Simulation summary

According to GGA-PBEsol, Cd6S3SeTe2 [P3m1] (+0.75% uniaxial strain along [11-20]) has a lattice parameter a of 4.302 Å, a c-axis length of 21.11 Å, a volumetric mass density of 5.389 g/cm3, an average nearest-neighbor distance of 2.608 Å, a shortest Se–neighbor distance in the first coordination shell of 2.623 Å and a maximum first-shell bond length around selenium of 2.641 Å.

According to GGA-PBEsol, Fe4Co3Ni [Pmm2] (-2% biaxial strain in the (010) plane) (remark: doubtful) has a lattice parameter a of 2.426 Å, a lattice constant b of 7.975 Å, a c-axis length of 4.165 Å, a volumetric mass density of 9.458 g/cm3, an average nearest-neighbor distance of 2.405 Å and a shortest Ni–neighbor distance in the first coordination shell of 2.407 Å.

At the GGA-PBE level, ordered InAs0.5Sb0.5 [No. 21] shows a lattice parameter a of 3.184 Å, a lattice constant b of 8.055 Å, a c-axis length of 8.073 Å, a volumetric mass density of 6.838 g/cm3, an average nearest-neighbor distance of 2.917 Å and a shortest In–neighbor distance in the first coordination shell of 2.872 Å.

At the GGA-PBE level, ordered Ga0.4Al0.6As [No. 119] shows a lattice parameter a of 4.063 Å, a c-axis length of 28.63 Å, a volumetric mass density of 4.181 g/cm3 and an average nearest-neighbor distance of 2.483 Å.

According to GGA-PBE, Ni3Ga2Sb2 (nickel gallium antimonide) [No. 12] ([100] axis strained uniaxially by +1.5%) has a lattice parameter a of 12.46 Å, a lattice constant b of 3.805 Å, a c-axis length of 5.683 Å, a volumetric mass density of 7.621 g/cm3, an average nearest-neighbor distance of 2.449 Å and a shortest Ga–neighbor distance in the first coordination shell of 2.411 Å.

According to r²SCAN, LaScBr4Cl2 [No. 6] ([001] axis strained uniaxially by +0.75%) has a lattice parameter a of 8.580 Å, a lattice constant b of 3.781 Å, a c-axis length of 8.823 Å, a volumetric mass density of 3.730 g/cm3, an average nearest-neighbor distance of 2.789 Å and a shortest La–neighbor distance in the first coordination shell of 2.807 Å.

According to PBE+U, Ag2NiSe2O6 [No. 166] has a lattice parameter a of 5.533 Å and a c-axis length of 17.02 Å.

At the GGA-PBEsol level, Hf2ZrSnO8 (hafnium zirconium tin oxide) [No. 1] ([001] axis strained uniaxially by +1.6%) shows a lattice parameter a of 5.071 Å, a lattice constant b of 5.112 Å, a c-axis length of 5.450 Å, a volumetric mass density of 8.242 g/cm3, an average nearest-neighbor distance of 2.040 Å and a shortest Zr–neighbor distance in the first coordination shell of 2.040 Å.